Simulation summary

Formula	Symmetry	System	Theory	Remark	Result
Nb3N	Pnma	-	r²SCAN	-	G 99 GPa; tensile modulus 256 GPa
Y5Si4	Pnma	(121) surface	LDA	-	surface formation energy 1.4 J/m²
MnRhPdGa	#11	(001) face	r²SCAN	-	surface formation energy 1.4 J/m²
PaFe	#63	treated as non-magnetic	r2SCAN+rVV10	-	average volume per atom 18 Å³ per atom
layered perovskite Rb2La2Ti3O10	-	-	r2SCAN+U+rVV10	-	G 55.2 GPa; tensile modulus 143 GPa
Pt4Ge	#156	-	r2SCAN+rVV10	-	theoretical density 18.53 g/cc; decomposition energy ΔE_d (compound minus competing phases) 212 meV atom⁻¹; cohesive energy E_c 5.70 eV per atom; DOS at the Fermi level 0.92 per eV per atom
Sc4AsS4	I4/m	-	r²SCAN	-	magnetization M 0.0 μB per atom
CoCu2Ga7	#128	(103) face, treated as non-magnetic	r²SCAN	perhaps lowered by a distortion	surface formation energy 0.8 J/m²
In8AsP7	Pm	-	r2SCAN+rVV10	-	theoretical density 4.87 g/cc; decomposition energy ΔE_d (compound minus competing phases) 7 meV atom⁻¹; cohesive energy E_c 3.41 eV per atom
LiSrCaMg2AlN4	C2/m	-	r²SCAN	-	theoretical density 3.45 g/cc; decomposition energy ΔE_d (compound minus competing phases) 53 meV atom⁻¹; cohesive energy E_c 4.17 eV per atom
ScZrRu2	#225	-	r²SCAN	-	K_0 177 GPa
beta-MgCl2	P-3m1	-	r2SCAN+rVV10	-	K_0 24 GPa